Computed values

Ag_In in delafossite CuInO2 in No. 166 (on 1 of 7 sublattice sites) was studied in SCAN, where its net spin magnetization integrated over the cell equals 2 Bohr magnetons and its largest on-site spin moment equals 0.490 Bohr magnetons.
Al_Fe (next to 8 Fe) in Fe6Co2PtNi in No. 99 (3.33% Al doping) was studied in r2SCAN meta-GGA, where its average DOS within approximately ±0.4 eV of the Fermi level equals 0.552 states/eV per atom, its spin polarization around the Fermi energy equals -52.57 %, its net spin magnetization integrated over the cell equals 106.4 Bohr magnetons and its largest on-site spin moment equals 3.146 Bohr magnetons.
Ni2Fe2Co2Pd in Pm was studied in HSE06 hybrid DFT, where its computed bandgap equals 0.00 eV.
The (100) surface plane of Ni4Au2Sn7 in No. 12 (13.2 Å thick film) was studied in r2SCAN meta-GGA, where its computed bandgap equals 0.00 eV.
Within rVV10, Mo_Se in β-InSe in No. 194 (on 1 of 16 sublattice sites) is found to have a net spin magnetization integrated over the cell of 2 Bohr magnetons and a largest on-site spin moment of 1.589 Bohr magnetons.
The (001) surface plane of CsAlSe2 in No. 15 (5.5 Å thick film) was studied in HSEsol (remark: doubtful: it includes the strain energy of another functional's geometry), where its surface energy equals 0.42 J/m^2.
Within r2SCAN+SOC, Hf4NbN5 in No. 87 is found to have an average DOS within approximately ±0.4 eV of the Fermi level of 0.255 states/eV per atom.
Ag substituting for Mg in SrMg4Y3 in P4/mmm (1 in 16) was studied in r2SCAN meta-GGA, where its substitution energy equals -0.29 eV.
A freestanding sheet of ZrS2Br2 in No. 12 (3-layer) was studied in DFT-LDA, where its computed bandgap equals 1.37 eV.
Within PET-OMat-S (machine-learned potential), Sc9Bi3CN2 in No. 164 is found to have a B0 of 93 GPa.
Cu2Ru10Ir15Co9 in No. 143 (far configuration) was studied in r2SCAN meta-GGA, where its average DOS within approximately ±0.4 eV of the Fermi level equals 0.977 states/eV per atom, its spin polarization around the Fermi energy equals -3.04 %, its net spin magnetization integrated over the cell equals 17.89 Bohr magnetons, its largest on-site spin moment equals 1.964 Bohr magnetons and its defect–defect interaction energy (negative if attractive) equals 0.189 eV.
Within GGA-PBEsol, the (100) surface plane of HfTaC2 in No. 129 (4.8 Å thick film) is found to have a surface energy of 3.84 J/m^2.
Within LAK, Si3C in No. 164 is found to have an average DOS within approximately ±0.4 eV of the Fermi level of 0.103 states/eV per atom.
Within r2SCAN meta-GGA, the (11-20) surface plane of CsMnInCl6 in No. 149 (9.8 Å thick film) is found to have a largest on-site spin moment of 4.562 Bohr magnetons.
Sn_Ge in Sr2Cu3Ga4Ge in No. 115 (on 1 of 4 sublattice sites) was studied in BEEF-vdW (remark: doubtful: it includes the strain energy of another functional's geometry), where its substitution energy equals 0.07 eV.
Within r2SCAN+rVV10, Co_Zn in ilmenite-type ZnSiO3 in No. 148 (on 1 of 8 sublattice sites) is found to have a substitution energy of 1.09 eV.